rev-vdW-DF2 gives H_ad on Cp/Ru(0001) with a Cp surface density of 1.9 nm⁻² (surface cell area 1.59 nm²) (remark: this method missed its lab check on clean surfaces; the clean surface's cell may differ in width) a ΔΔE_ads vs. clean surface (positive = weaker binding) of 0.03 eV.
rev-vdW-DF2 predicts that SiH3Cl on Cp-covered NiSi(111) (mixed Ni/Si termination, initially 1.9 Cp ligands per nm²) (surface cell area 1.54 nm²) (remark: this method missed its lab check on clean surfaces; an adsorbed state may be short-lived; the clean surface's cell may differ in width) has a ΔΔE_ads vs. clean surface (positive = weaker binding) of -0.09 eV.
RPBE//rev-vdW-DF2 predicts that Cu(hfac)2 adsorbed on Al-terminated θ-CuAl2(001) precovered with 1.1 hfac per nm² (1.83 nm² cell, hfac: hexafluoroacetylacetonate) (remark: the same calculation in rev-vdW-DF2 missed its lab check on clean surfaces; the surface itself rearranges; the layer rearranges into a higher form than its reference, and a lower one may exist; it may split as it lands) has a ΔΔE_ads vs. clean surface (positive = weaker binding) of 1.59 eV.
rev-vdW-DF2 gives H_ad on Cp/Rh(111) with a Cp surface density of 2.5 nm⁻² (surface cell area 1.57 nm²) (remark: this method missed its lab check on clean surfaces; the clean surface's cell may differ in width) a ΔΔE_ads vs. clean surface (positive = weaker binding) of 0.07 eV.
r²SCAN+rVV10//rev-vdW-DF2 predicts that CH3CH(CH3)OH adsorbed on the Mo(110) surface at an ethylbenzene precoverage of 1.7 nm⁻² (1.75 nm² cell, PhEt: ethylbenzene) (remark: the same calculation in rev-vdW-DF2 missed its lab check on clean surfaces; the search may have missed a lower arrangement of the layer; the clean surface's cell may differ in width) has a ΔΔE_ads vs. clean surface (positive = weaker binding) of 0.26 eV.
RPBE//rev-vdW-DF2 predicts that atomic H adsorbed on Co/Si-terminated CoSi(100) precovered with 3.8 CO per nm² (1.56 nm² cell) (remark: the same calculation in rev-vdW-DF2 missed its lab check on clean surfaces; the clean surface's cell may differ in width) has a ΔΔE_ads vs. clean surface (positive = weaker binding) of 0.07 eV.
RPBE//rev-vdW-DF2 predicts that AlCl3 adsorbed on Al-terminated RuAl(100) precovered with 3.1 (Cp) per nm² (surface cell area 1.61 nm²) (remark: the same calculation in rev-vdW-DF2 missed its lab check on clean surfaces; an adsorbed state may be short-lived; the clean surface's cell may differ in width; it binds differently on the clean surface) has a ΔΔE_ads vs. clean surface (positive = weaker binding) of 1.20 eV.
rev-vdW-DF2 predicts that Ir(MeCp)(chd) adsorbed on Ir(111) precovered with 1.2 (MeCp) per nm² (1.61 nm² cell, chd: 1,3-cyclohexadiene) (remark: this method missed its lab check on clean surfaces; it binds differently on the clean surface) has a ΔΔE_ads vs. clean surface (positive = weaker binding) of 0.30 eV.
rev-vdW-DF2 predicts that adsorbed Si2H6 on tetragonal MoSi2(112) (Si termination, 12.1 O/nm² preadsorbed) (surface cell area 1.24 nm²) (remark: this method missed its lab check on clean surfaces; the surface itself rearranges; the layer has a lower arrangement that the search missed; may include a further rebuilding of the surface; it binds differently on the clean surface) has a ΔΔE_ads vs. clean surface (positive = weaker binding) of -0.23 eV.
r²SCAN+rVV10//rev-vdW-DF2 gives Me-amd adsorbed on Al/Ni-terminated NiAl(110) precovered with 4.9 CN per nm² (1.64 nm² cell, Me-amd: N,N'-dimethylacetamidinate) (remark: the same calculation in rev-vdW-DF2 missed its lab check on clean surfaces; the clean surface's cell may differ in width) a ΔΔE_ads vs. clean surface (positive = weaker binding) of -0.36 eV.